Task: estimate the r2SCAN+D3(BJ) result for RbTlCuAuI4 (space group No. 5).
Answer: atomic volume 37.7 Å³/atom

Q: What does PET-OMat-S (machine-learned potential) give for ordered Ta0.5Nb0.5Al3 (space group No. 123) (on the lattice of TaNbW6) (remark: without LO-TO splitting)?
A: The ω_max(Γ) is 282 1/cm.

Q: What does r2SCAN give for ScAlRh2 (space group Immm)?
A: The atomic volume is 14.8 Å³/atom.

Q: What does PBEsol give for YLiAu4 (space group No. 160) (on the lattice of YPdAu4)?
A: The DOS within ~0.2 eV of EF is 0.402 states/eV per atom, the Drude plasma energy ħω_p averaged over directions is 2.812 eV, the free-carrier plasma energy in the ab plane is 3.091 eV, the intraband plasma energy for polarisation parallel to the c axis is 2.150 eV, the orientation-averaged ρλ product is 26.90 10⁻¹⁶ Ω m² and the in-plane ρλ product is 21.86 10⁻¹⁶ Ω m².

Q: What does HSE06 give for Ba2Ag5LaSe5S (space group Cm) (+1% biaxial strain in the (010) plane, other dimensions held)?
A: The calculated minimum vertical band gap is 2.067 eV.

Task: estimate the optPBE-vdW result for LuSnO2 (space group No. 12).
Answer: DOS within ~0.4 eV of EF 0.137 states/eV per atom

Task: estimate the r2SCAN result for BaMgTe2 (space group P4/mmm) (remark: doubtful: the cell and its end members may not have kept one structure).
Answer: alloy formation enthalpy from the Fm-3m parent compounds BaTe and MgTe 262.5 meV per atom

Task: estimate the r2SCAN+D3(BJ)-ATM result for ordered HfS1.5Se0.5 (space group No. 6) (-2.25% biaxial strain in the (100) plane, other dimensions held).
Answer: calculated minimum vertical band gap 1.002 eV